First-principles data

We ran r²SCAN on Ag3Mo4O12 in Im-3, #204 and found that its D(E) averaged from about 0.4 eV below to about 0.4 eV above EF is 0.216 states/eV per atom.

We ran rVV10 on Bi4InSe7 in P-3m1, #164 (biaxially strained by -1% in the (0001) plane) (remark: doubtful: the average over energy may be far from the value at the Fermi level itself, and can even change the other way) and found that its D(E) averaged from about 0.4 eV below to about 0.4 eV above EF is 0.241 states/eV per atom.

When ZrPt4S7Se3 in P3m1 is calculated with rev-vdW-DF2, the D(E) averaged from about 0.4 eV below to about 0.4 eV above EF is 0.149 states/eV per atom.

When NpSi3 in P4/mmm, #123 (biaxially strained by +2.4% in the (001) plane) is calculated with PBEsol+D3(BJ), the D(E) averaged from about 0.4 eV below to about 0.4 eV above EF is 1.106 states/eV per atom, the largest atomic spin magnetic moment is 2.131 Bohr magnetons, the strain energy is 16.01 meV/atom and the mean biaxial stress (tension positive) is 6.658 GPa.

When MoNbTi2S8 in Pmm2, #25 (uniaxial [100] strain of +2%) is calculated with r2SCAN+rVV10, the D(E) averaged from about 0.4 eV below to about 0.4 eV above EF is 0.390 states/eV per atom, the strain energy is 3.593 meV/atom and the uniaxial tensile stress (negative in compression) is 3.151 GPa.

When Y5Zr3N8 in R-3m is calculated with r²SCAN, the D(E) averaged from about 0.4 eV below to about 0.4 eV above EF is 0.210 states/eV per atom.

When RhCoTiSi in Cmmm, #65 (biaxially strained by +1% in the (001) plane) is calculated with r²SCAN, the D(E) averaged from about 0.4 eV below to about 0.4 eV above EF is 0.589 states/eV per atom, the strain energy is 3.320 meV/atom and the mean biaxial stress (tension positive) is 4.481 GPa.

We ran GGA-PBEsol on PbNi9Fe2 in P4/mmm, #123 (at the lattice parameters of Fe2Ni9Ge) and found that its D(E) averaged from about 0.4 eV below to about 0.4 eV above EF is 0.782 states/eV per atom, its near-EF spin polarization is -40.14 %, its polycrystalline shear modulus in the Voigt-Reuss-Hill approximation is 106.8 GPa, its VRH Young's modulus is 283.3 GPa, its c11 is 375.8 GPa and its c12 is 229.4 GPa.

When Pt9MnTa2 in P4/mmm, #123 (at the lattice parameters of Zr2MnPt9) is calculated with AM05, the D(E) averaged from about 0.4 eV below to about 0.4 eV above EF is 0.417 states/eV per atom, the near-EF spin polarization is -2.04 % and the largest atomic spin magnetic moment is 4.084 Bohr magnetons.

We ran mBEEF on In3CdZn2Ba6 in Immm, #71 and found that its D(E) averaged from about 0.4 eV below to about 0.4 eV above EF is 0.756 states/eV per atom.

We ran optB86b-vdW on Zr2WNbS8 in P3m1, #156 and found that its D(E) averaged from about 0.4 eV below to about 0.4 eV above EF is 0.365 states/eV per atom.

When Pb4Pt4PdNi3 in I4mm, #107 (biaxially strained by -1.5% in the (100) plane) is calculated with r²SCAN, the D(E) averaged from about 0.4 eV below to about 0.4 eV above EF is 0.712 states/eV per atom, the strain energy is 2.855 meV/atom and the mean biaxial stress (tension positive) is -1.734 GPa.

We ran rMS-RPBEl on MoV11 in Immm, #71 and found that its D(E) averaged from about 0.4 eV below to about 0.4 eV above EF is 1.529 states/eV per atom.

We ran SCAN+rVV10 on In6Rh4Sc3Zr3 in Amm2, #38 (under an applied pressure of 4 GPa) and found that its D(E) averaged from about 0.4 eV below to about 0.4 eV above EF is 0.521 states/eV per atom.

We ran GGA-PBEsol on Ni4Ca7Sr in P1, #1 (biaxially strained by +1.5% in the (100) plane) and found that its D(E) averaged from about 0.4 eV below to about 0.4 eV above EF is 0.825 states/eV per atom, its strain energy is 1.808 meV/atom and its mean biaxial stress (tension positive) is 0.659 GPa.

We ran rVV10 on VTeS in P2/m, #10 (alternating spin-up and spin-down (001) planes) and found that its D(E) averaged from about 0.4 eV below to about 0.4 eV above EF is 0.690 states/eV per atom, its largest atomic spin magnetic moment is 1.063 Bohr magnetons and its energy relative to the ferromagnetically initialized configuration is 0.15 meV per V atom.

When In3AuAg12 in P4/mmm, #123 is calculated with DFT-LDA, the D(E) averaged from about 0.4 eV below to about 0.4 eV above EF is 0.309 states/eV per atom.

We ran optPBE-vdW on Hg3Mn3S4Te2 in P3m1, #156 and found that its D(E) averaged from about 0.4 eV below to about 0.4 eV above EF is 0.240 states/eV per atom, its near-EF spin polarization is -63.83 % and its largest atomic spin magnetic moment is 4.350 Bohr magnetons.

When WTiMo2S8 in Imm2 is calculated with r2SCAN+D3(BJ), the D(E) averaged from about 0.4 eV below to about 0.4 eV above EF is 0.252 states/eV per atom.

We ran OFR2 on V2ZrSnSe8 in P2/m, #10 (under an applied pressure of 1 GPa) and found that its D(E) averaged from about 0.4 eV below to about 0.4 eV above EF is 0.521 states/eV per atom, its near-EF spin polarization is 62.62 % and its largest atomic spin magnetic moment is 1.342 Bohr magnetons.

When PtNbMo2Se8 in P2/m, #10 (under an applied pressure of 2 GPa) is calculated with vdW-DF2, the D(E) averaged from about 0.4 eV below to about 0.4 eV above EF is 0.623 states/eV per atom.

When Ba2Nb5O9 in P4/mmm (+1.5% biaxial strain in the (100) plane) is calculated with v2-sregTM, the D(E) averaged from about 0.4 eV below to about 0.4 eV above EF is 0.202 states/eV per atom.

When IrGa4Al in I4/mcm is calculated with N12, the D(E) averaged from about 0.4 eV below to about 0.4 eV above EF is 0.368 states/eV per atom.

We ran DFT-LDA on MgIr2O6 in Cmmm and found that its D(E) averaged from about 0.4 eV below to about 0.4 eV above EF is 0.505 states/eV per atom.

When Sn3Na2GeTe6 in C2/m, #12 is calculated with SOGGA, the D(E) averaged from about 0.4 eV below to about 0.4 eV above EF is 0.401 states/eV per atom.

We ran HSEsol+SOC on SnGa5Ba5 in P-6m2, #187 (biaxially strained by +3.6% in the (0001) plane) and found that its D(E) averaged from about 0.4 eV below to about 0.4 eV above EF is 0.317 states/eV per atom.

When Sn8CdTlZn6Ba4 in I-42m, #121 is calculated with GGA-PBEsol, the D(E) averaged from about 0.4 eV below to about 0.4 eV above EF is 0.280 states/eV per atom.

When ZnAs2 in Pa-3, #205 is calculated with SCAN+rVV10, the D(E) averaged from about 0.4 eV below to about 0.4 eV above EF is 0.503 states/eV per atom.

We ran optB88-vdW on Nb3TaS8 in Imm2, #44 and found that its D(E) averaged from about 0.4 eV below to about 0.4 eV above EF is 0.693 states/eV per atom.

When Pt3NbS3Se5 in P3m1, #156 is calculated with r2SCAN+D3(BJ), the D(E) averaged from about 0.4 eV below to about 0.4 eV above EF is 0.293 states/eV per atom, the polycrystalline shear modulus in the Voigt-Reuss-Hill approximation is 29.20 GPa, the VRH Young's modulus is 72.12 GPa, the c11 is 165.3 GPa, the c12 is 48.67 GPa and the c13 is 23.59 GPa.

We ran DFT-LDA on Ga2ZnAu9 in P4/mmm, #123 and found that its D(E) averaged from about 0.4 eV below to about 0.4 eV above EF is 0.372 states/eV per atom.

When BiSb3Te6 in C2 is calculated with r²SCAN (remark: doubtful: a label or description may not fit the structure that was computed), the D(E) averaged from about 0.4 eV below to about 0.4 eV above EF is 0.561 states/eV per atom.